| Formula | Case | Functional | Local spin population from Voronoi analysis [electrons] |
|---|---|---|---|
| diamond cubic Si | In_Si–Ga_Si complex, charge -1, spin 1/2, about C3v symmetry, nucleus: Si with 4 Si at 2.35 to 2.36 Å, 3.65 Å from the atom with the most spin, mean of 3 alike | r2SCAN on HSE06 geometries | 0.032 |